Computed values

Within r2SCAN+D3(BJ), YSF (No. 62) (-3% biaxial (001) strain at constant perpendicular cell length) is found to have an energy relative to the unstrained cell of 16.50 meV/atom and a mean in-plane stress, positive in tension of -4.685 GPa. Within hybrid DFT (HSE06), In2HgSrGe (No. 107) (ε_biax = -1.6% in the (110) plane) (remark: without LO-TO splitting) is found to have a highest zone-center phonon of 192 cm-1. Within HISS+SOC, W2BaO6 (No. 12) (remark: without LO-TO splitting) is found to have a highest zone-center phonon of 814 cm-1. Rb2Cs2OI2 (No. 139) was studied in r2SCAN+D3(BJ)-ATM, where its static dielectric constant equals 6.5. Y10PN (P2/m) was studied in PET-OMAD-S (machine-learned potential), where its lowest optical phonon at the zone centre (negative if imaginary) equals 35.31 cm⁻¹. CdCaC2N4 (No. 166) (m/n superlattice, m = 1, n = 1) was studied in DFT (PBEsol), where its volume equals 13.7 Å³/atom. FeNbTi (No. 74) was studied in AM05, where its density of states within about 0.2 eV of the Fermi level equals 0.956 states/eV per atom. Within hybrid DFT (HSE06), SnTaBa2O6 (No. 123) (under uniaxial strain of +1.5% in the [110] direction, other dimensions fixed) (remark: without LO-TO splitting) is found to have a highest zone-center phonon of 639 cm-1.